1. gas-phase DI channel e⁻ + SeHF → 2e⁻ + SeH⁺ + F: PBE0-D3(BJ)//ωB97X-D3(BJ) (remark: not checked against measurements) thermochemical threshold energy at 0 K 12.98 eV
2. hydroxylated α-Al2O3(0001) with 15.3 bridging OH/nm², reaction O-H* + O-Mg(C5H5)* → (O)2Mg* + CpH (later ligand exchange; following O-H* + MgCp2 → O-Mg(C5H5)* + CpH; the grafted Mg is bonded to one O and two OH of the surface), periodic surface cell, 1.37 nm²: HSE06-D3(BJ)//r2SCAN+rVV10 (remark: not checked against measurements) reaction energy (to the separated products) 1.65 eV, reaction energy (to the adsorbed products, before desorption) 0.74 eV, desorption energy of the gaseous product 0.91 eV
3. cristobalite-like germanium diselenide in #122, Hf-on-Ge substitution (Hf_Ge): HSE distance from the Hf atom to its nearest neighbour, Se (charge 0) 2.52 Å, displacement of the Hf atom from the lattice site (charge 0) 0.01 Å, distance from the Hf atom to its nearest neighbour, Se (charge -2) 2.56 Å, displacement of the Hf atom from the lattice site (charge -2) 0.39 Å
4. H interstitial defect in amorphous InGaZnO4, q = +1, hydroxyl site: O coordinated by Ga (2.02 Å), In (2.23 Å), In (2.48 Å), next O 1.8 Å away from H: r²SCAN (remark: a learned potential made the glass; this method's wavenumbers just missed their lab check) harmonic O-H stretch wavenumber 3417 cm-1, O-H bond length 0.981 Å, Bader charge of H 0.59 e
5. the gas-phase dissociative ionization e⁻ + GeH2Br → GeHBr + H⁺ + 2 e⁻: PBE0-D3(BJ)//ωB97X-D3(BJ) (remark: not checked against measurements) thermochemical threshold energy at 0 K 15.55 eV
6. Si (silicon), Be at a substitutional site (Be_Si), lowest-energy configuration for each charge state: r²SCAN relaxation volume (charge -1, Fermi level at the valence band top) -6.8 Å³, relaxation volume (charge -1, Fermi level at the conduction band bottom) -3.9 Å³, slope of the formation energy with tensile biaxial strain in the (001) plane (charge -1, Fermi level at the valence band top) 52 meV/%, slope of the formation energy with tensile strain under uniaxial stress along [110] (charge -1, Fermi level at the valence band top, minimum over orientations) -1 meV/%, slope of the formation energy with tensile strain under uniaxial stress along [110] (charge -1, Fermi level at the valence band top, maximum over orientations) 50 meV/%
7. antipolar orthorhombic (Pbca) HfO2 with La on 6.25% of the cation sites and F on 3.12% of the anion sites, stress-free, one quasi-random Hf30La2O62F2 cell: HSE06 on r2SCAN+rVV10 geometries (remark: not checked against measurements) theoretical band gap (counting any defect levels) 5.8 eV
8. a-Si3N4 surface bearing 4.3 NH2 groups and 4.3 NH groups per nm², reaction NMe3 → C3H9N* (in which the surface's N-Si bond parts; NMe3 = trimethylamine), 1.16 nm² periodic slab, gas held at 10 Pa: transition-state theory on optB88-vdW//r2SCAN+rVV10 (remark: r2SCAN+rVV10 missed its lab check on sticking probabilities; its edge-sharing tetrahedra may be unusually reactive; one patch of a glass that a learned potential made; the slab has a lower form) Arrhenius activation energy of the reaction from the adsorbed state (250 °C) 1.28 eV, log10 of the rate constant of the reaction from the adsorbed state in s⁻¹ (250 °C) -1.2, log10 of the forward rate per site in s⁻¹, ignoring the reverse reaction (250 °C) -7.3
9. scission of surface-bound Sc(CH3)Cl2 into surface-bound ScCl2 and CH3 on the Al/Sc termination of Al3Sc(111): rev-vdW-DF2 Sc-C distance in the transition state (breaking bond) 2.84 Å, magnitude of the transition state's imaginary frequency (rigid slab) 136 cm-1, net Bader charge on the adsorbate in the transition state -0.65 e, zero-point correction to the forward barrier -0.03 eV
10. wurtzite AlN co-doped with Mg (16.7% of cation sites) and Hf (16.7% of cation sites), fully relaxed, single Al32Mg8Hf8N48 SQS: r2SCAN+rVV10 volume per cation site 22.82 Å³, c/a ratio 1.555, mean internal parameter u 0.3898
11. one Ir atom on suspended single-layer 1H-WS2 with a vacancy cluster of one W plus its six nearest-neighbour S atoms: RPBE on r2SCAN+rVV10 geometries (remark: the same calculation in r2SCAN+rVV10 missed its lab check; the empty opening is metastable) binding energy (at its deepest site, against the free atom, positive if bound) 8.18 eV, energy relative to an adatom on the pristine sheet (at its deepest site) -6.13 eV
12. gas-phase reaction ZnMe(OCH2CF3) → ZnMe + OCH2CF3: PBE0-D3(BJ) Zn-O distance to the leaving ligand in the reactant 1.786 Å, total Wiberg-Mayer bond order to the leaving ligand 0.35, relaxed force constant of the bond that breaks 306 N/m, Bader charge on the leaving ligand in the reactant -0.69 e, electronic dissociation energy to unrelaxed fragments 392 kJ/mol
13. the reaction acac* → CH3C(O)CHC(CH2)O* + H* on Si-terminated MnP-type RhSi(011) (axes b < a < c), acac: acetylacetonate: harmonic transition-state theory on RPBE//rev-vdW-DF2 log10 of the forward rate constant in s⁻¹ (200 °C) 9.7, log10 of the forward rate constant in s⁻¹ (300 °C) 10.4, log10 of the forward rate constant in s⁻¹ (400 °C) 10.9, log10 of the backward rate constant in s⁻¹ (300 °C, per site at unit coverages) 6.4
14. Al0.75Sc0.25N:P (wurtzite, 8.33% of anion sites substituted), fully relaxed, single Al36Sc12P4N44 SQS: HSE06 on r2SCAN+rVV10 geometries (remark: this method missed its lab check) theoretical band gap (counting any defect levels) 2.8 eV
15. polar orthorhombic (Pca21) Hf0.5Zr0.5O2 with Cd on 3.12% of the cation sites and compensating vacancies on 1.56% of the O sites, stress-free, one quasi-random Zr16Hf15CdO63 cell: LDA (remark: not checked against measurements) mean optical permittivity 5.31
16. gas-phase dissociative ionization e⁻ + Sn(SiMe3)Cl3 → SnCl3 + SiMe3⁺ + 2 e⁻: r2SCAN-D4//ωB97X-D3(BJ) (remark: not checked against measurements) thermochemical threshold energy at 0 K 9.18 eV
17. loss of one F atom from adsorbed PF2 to the Ni/Si-terminated NiSi(111) surface, leaving PF* and F*: harmonic transition-state theory on RPBE//rev-vdW-DF2 (remark: the surface itself rearranges) log10 of the forward rate constant in s⁻¹ (200 °C) 6.0, log10 of the forward rate constant in s⁻¹ (300 °C) 7.1, log10 of the forward rate constant in s⁻¹ (400 °C) 7.9, log10 of the backward rate constant in s⁻¹ (300 °C, per site at unit coverages) -5.3
18. amorphous InZnO_x (In/Zn = 1/1), O atom (bonded to 3 In and 1 Zn; 3.67 Å from the defect) at an O vacancy (charge +2; the missing O was bonded to 4 In; nearest metals In at 2.1 Å, In at 2.3 Å, In at 2.6 Å, In at 2.7 Å and Zn at 3.0 Å): LAK on r2SCAN geometries (remark: such values missed their lab check; a learned potential made the glass; includes a lasting rearrangement of the glass) quadrupole coupling C_Q of ¹⁷O 2.41 MHz
19. an isolated pair of neutral Ti and Zr atoms, lowest electronic state found, relative to the separate atoms: scalar-relativistic Hartree-Fock (remark: not checked against measurements) interaction energy (0.25 Å apart) 9239.0 eV, interaction energy (0.3 Å apart) 6121.5 eV, interaction energy (0.35 Å apart) 4178.0 eV, interaction energy (0.4 Å apart) 2876.8 eV, interaction energy (0.45 Å apart) 2058.1 eV, interaction energy (0.5 Å apart) 1519.3 eV
20. Hf/C co-substituted B1-AlN (Hf on 8.33% of cation sites, C on 8.33% of anion sites), fully relaxed, single Al44Hf4C4N44 SQS: HSE06 on r2SCAN+rVV10 geometries (remark: not checked against measurements) highest filled level relative to the wurtzite phase's (aligned at the anions) 0.65 eV, lowest empty level relative to the wurtzite phase's (aligned at the anions) -0.17 eV
21. otherwise hydrogen-covered (000-1) face of 4H-SiC with bilayer steps, reaction SiCl4(g) → SiCl3* + Cl* (dissociative adsorption; SiCl3 goes to the C atom and Cl to the Si atom) at an atom of a step's edge and the lower terrace's nearest (bare Si and bare C), periodic surface cell, 2.62 nm²: r2SCAN+rVV10 Bader charge of the reacting C atom at the transition state -2.79 e, Bader charge of the reacting Cl atom at the transition state -0.76 e
22. rutile germanium dioxide, vacancy–Al defect pair (V_O–Al_Ge), charge +1, atom: O with 2 Ge at 1.80 to 2.04 Å and 1 Al at 1.83 Å, 1.8 Å from the defect: r²SCAN Bader charge of O (ground state) -1.38 e, change in the Bader charge of O (from the perfect crystal) -0.09 e
23. amorphous GaZnO_x (Ga/Zn = 2/1), O atom (neighbours Ga at 1.87 Å (which has 3 O), Ga at 1.87 Å (4 O), Ga at 1.93 Å (4 O); 3.18 Å from the defect) at an O vacancy (charge +1; the missing O was bonded to 2 Ga and 1 Zn; nearest metals Zn at 1.9 Å, Ga at 1.9 Å, Ga at 2.5 Å, Ga at 3.1 Å and Ga at 3.2 Å): LAK on r2SCAN geometries (remark: a learned potential made the glass; this form is never the stable one in HSE06) net s spin on the atom (in its PAW sphere) 0.008 electrons, net p spin on the atom (in its PAW sphere) 0.052 electrons
24. dissociation of Ir(CO)(PH3)⁺ into Ir(CO) and PH3⁺ in the gas phase: ωB97M-V//ωB97X-D3(BJ) (remark: not checked against measurements; includes a large, rough spin-orbit shift) dissociation energy at 0 K 3.93 eV
25. clean (111) surface of iridium, surface Ir atom (bonded to 9 Ir, and to Cl of the adsorbate; level with the adsorbate-free surface's top heavy atom; one of 6 alike) beside the adsorbed product of the step MoO2Cl* → MoO2* + Cl* (earlier: MoO2Cl2 dissociates at its bond to Cl), θ = 0.98 nm⁻²: r2SCAN ΔSCF on r2SCAN+rVV10 geometries (remark: its lab check passed, but had no case like this; the product may have lower forms) core-level Ir 4f7/2 binding energy (from the Fermi level, calibrated to one measured line) 60.49 eV, core-level Ir 4f7/2 binding-energy shift (relative to the substrate's own line) -0.32 eV, initial-state part of the Ir 4f7/2 shift (relative to the substrate's own line) -0.33 eV, final-state (screening) part of the Ir 4f7/2 shift (relative to the substrate's own line) 0.01 eV
26. 3R-MoS2 in R3m, Ge on Mo's site: r2SCAN+rVV10 with HSE06 band edges (remark: such peaks were too low in GaN) emission peak if radiative (hole capture at charge -2) 0.76 eV
27. beta-gallium oxide in #12, N-on-O substitution (N_O), charge +2, spin 1/2, on the O site with 3 Ga at a mean 1.91 Å, about C1 symmetry, nucleus: Ga with 3 O at 1.81 to 1.84 Å and 1 N at 1.95 Å, 1.95 Å from the atom with the most spin: r2SCAN on HSE06 geometries (remark: the isotropic part lacks core polarization; in a test radical the isotropic part was over 25% off the all-electron value) isotropic ⁶⁹Ga hyperfine coupling a -95.2 MHz, axial ⁶⁹Ga hyperfine coupling b (A∥ = a + 2b) 3.31 MHz
28. polar orthorhombic (Pca21) Hf0.5Zr0.5O2 with La on 6.25% of the cation sites and compensating vacancies on 1.56% of the O sites, (001) film at -3% biaxial strain, one quasi-random Hf15Zr15La2O63 cell, uniform polarization reversal with the polar and spacer layers swapping roles: LDA (remark: not checked against measurements) switching barrier 55.5 meV per formula unit, energy of the reversed state relative to the start, with the dopants left in place 47.6 meV per formula unit, spontaneous polarization (half the charge switched along c) 59.0 μC/cm²
29. LuSi in Cmcm, Si vacancy: r2SCAN + dilute-defect thermodynamics (remark: this method missed its lab check on diffusion in compounds) effective (Arrhenius) formation energy at 300 °C (stoichiometric crystal) 2.11 eV, effective (Arrhenius) formation energy at 300 °C (0.2 at.% excess Lu) 0.00 eV, effective (Arrhenius) formation energy at 300 °C (0.2 at.% excess Si) 3.56 eV
30. Al2Y in Fd-3m, antisite disorder, long-range order parameter 0.76, where 1 is ordered and 0 random: r2SCAN on PBEsol geometries rough share of the projected density of states at the Fermi level (on Y) 82 %, rough share of the projected density of states at the Fermi level (on Al) 18 %
31. SiO2(0001) (α-quartz) with a surface hydroxyl density of 9.7 nm⁻² in the form of geminal silanols, etch step (*O)SiF3 + CF2(g) → SiF3-CF2-*O (CF2 inserting into the Si-O back bond; once the site has reacted with 1 HF), 1.44 nm^2 surface supercell: transition-state theory on rev-vdW-DF2//r2SCAN+rVV10 (remark: r2SCAN+rVV10 missed its lab check on barriers; a higher saddle may lie on the way) log10 of the rate of crossing the barrier in s⁻¹ (from the gas at 1 Torr, per free site, 25 °C) -20.6, log10 of the rate of crossing the barrier in s⁻¹ (from the gas at 1 Torr, per free site, 250 °C) -12.1, log10 of the rate of crossing the barrier in s⁻¹ (from the gas at 1 Torr, per free site, 600 °C) -7.4, log10 of the rate constant of crossing the barrier in s⁻¹ (from the adsorbed state, 25 °C) -15.1, log10 of the rate constant of crossing the barrier in s⁻¹ (from the adsorbed state, 250 °C) -4.6, log10 of the rate constant of crossing the barrier in s⁻¹ (from the adsorbed state, 600 °C) 1.0
32. acidic hydrolysis of Si(OCH3)2(CH2CH2CH3)-OCH3 at the Si-O bond by H3O⁺ in aqueous solution, explicit solvation by 3 further H2O, 1 mol dm⁻³ etchant, by an associative mechanism: ωB97M-V/C-PCM//B3LYP-D4 (remark: this method missed its lab check; probably too high, as the hydronium must stay beside the bond) Gibbs energy of the reactant complex relative to the separated reactants (25 °C) 23.0 kJ/mol, Gibbs energy of the first transition state relative to the separated reactants (Si-O forms, 25 °C) 82.7 kJ/mol, Gibbs energy of the intermediate relative to the separated reactants (adduct, 25 °C) 68.9 kJ/mol, Gibbs energy of the second transition state relative to the separated reactants (Si-O breaks and H transfer, 25 °C) 72.2 kJ/mol, Gibbs energy of the product complex relative to the separated reactants (25 °C) 26.5 kJ/mol